21R-silicon carbide(10-11) slab, top layer Si, then C, Si, C and Si, from the bulk band edges / r²SCAN / conduction band minimum below the vacuum level: 3.7 eV; vs expt.: SiC (4H, P63mc): electron affinity = 3.2 eV
AgPtTeO6 [C2/c], (001) surface, ending in Ag over 3 O, from the bulk band edges / r²SCAN / conduction band minimum below the vacuum level: 4.9 eV
trigonal Mg4CdTe5(11-20) slab [P3m1, trigonal], top layer Mg4CdTe5, then Mg4CdTe5, from the bulk band edges / HSE / conduction band minimum below the vacuum level: 3.5 eV
monoclinic K3CaHP2O8(11-1) slab [C2/m, monoclinic], top layer half a layer of K, then O, from the bulk band edges / r²SCAN / conduction band minimum below the vacuum level: -0.8 eV